Simulation summary

PET-OMat-S+D3(BJ) (machine-learned potential) gives In6Ga2Se5S3 (Pm) (-2.4% biaxial strain in the (001) plane) an energy relative to the unstrained cell of 9.030 meV/atom and a mean in-plane stress, positive in tension of -2.297 GPa.
PBEsol predicts that CsCl-type LiBr has an energy relative to the rocksalt structure of 260.2 meV/atom.